Task: estimate the DFT (PBEsol) result for NaAuI₂ (space group P6₃/mmc).
Answer: total (electronic + ionic) dielectric constant 4.9

Q: What does DFT (r2SCAN) give for SrGa4O7 (space group C2/c)?
A: The total (electronic + ionic) dielectric constant is 9.5.

Q: What does DFT (PBEsol) give for Zn3SSe2 (space group Cc)?
A: The total (electronic + ionic) dielectric constant is 9.9.

Task: estimate the DFT (PBEsol) result for Cs₃RbTlBr₅ (space group P1).
Answer: total (electronic + ionic) dielectric constant 8.4

Task: estimate the DFT (PBEsol) result for Ca₄SbCl₅ (space group Immm) (remark: doubtful).
Answer: total (electronic + ionic) dielectric constant 10.5

Task: estimate the DFT (PBEsol) result for Ca₃PbS₄ (space group P4/mmm) (remark: doubtful).
Answer: total (electronic + ionic) dielectric constant 21.0

Q: What does DFT (PBEsol) give for delafossite YCuO₂ (space group R3̄m) (-2% uniaxial strain along [11-20])?
A: The total (electronic + ionic) dielectric constant is 10.9.

Task: estimate the DFT (r2SCAN) result for K₂InBiCl₆ (space group R3) (+1.12% shear strain between [11-20] and [0001]).
Answer: total (electronic + ionic) dielectric constant 18.3